Computed values

Task: estimate the ωB97X-D3(BJ) result for the protonolysis reaction AlH2(C2H5)(g) + H2(g) → AlH3(g) + C2H6(g).
Answer: Al-H distance (new bond, first product) 1.59 Å, Mayer bond order between the newly bonded Al and H atoms in the first product 0.95, Hirshfeld partial charge on the Al atom of the first product 0.49 e, H-C bond length in the second product (bond formed by the reaction) 1.10 Å and Mayer bond order between the newly bonded H and C atoms in the second product 0.98